Simulation summary

With DFT-r2SCAN, we obtain for an O atom (bonded to 3 In and 1 Ga; to 2 In and 1 Ga without the defect; 2.78 Å from the defect) at interstitial H (charge -1; as H on metal; nearest metals Ga at 1.6 Å, In at 2.6 Å, Zn at 2.7 Å, In at 3.4 Å and Ga at 3.6 Å) in InGaZnO₄ (amorphous, low density, 4.75 g/cm³) (remark: not checked against measurements; a learned potential made the glass; usually not the lowest form at this charge; without the cell's charged background, about 0.2 eV higher per unit of positive charge; with the core hole its sign may differ) an initial-state O 1s binding-energy shift (relative to its element's mean in the defect-free film) of -0.47 eV and an initial-state O 1s binding-energy shift (relative to the same atom without the defect) of -0.19 eV.
Calculations on the band of the rock of CH3 bonded to C (mixed with the C-C stretch of CH2 bonded to C and Si; skeletal bend at Si bonded to C, two Cl and O; the lower in wavenumber of 2 such; one mode per cell) at the reacting site after the step O-H* + Si(nPr)Cl3 → O-Si(nPr)Cl2* + HCl on α-cristobalite SiO2(101) with 4.9 single silanols per nm² (1.6 nm² cell) with r2SCAN+rVV10 (remark: not checked against measurements; the product may have lower forms) yield an infrared intensity (per cell, field normal to the surface) of 0.0 km/mol.
Calculations on the reaction HfCpCl3 → C5H4Cl3Hf* + H* (by C-H scission; HfCpCl3 = trichloro(cyclopentadienyl)hafnium) at a full inhibitor layer of butanethiol (bound by BuSH → C4H9S* + ½ H2; 5.7 per nm²), less one molecule per cell, on clean Ru(0001) surface (in-plane cell area 1.57 nm², pressure of the gas 10 Pa) with transition-state theory on rev-vdW-DF2//r2SCAN+rVV10 (remark: not checked against measurements; an unconfirmed saddle; assumes that the H is carried off; with estimated vibrations) yield a log10 of the net rate per site in s⁻¹, ignoring competing reactions (150 °C) of -11.4, a log10 of the net rate per site in s⁻¹, ignoring competing reactions (250 °C) of -9.6 and a log10 of the net rate per site in s⁻¹, ignoring competing reactions (350 °C) of -8.3.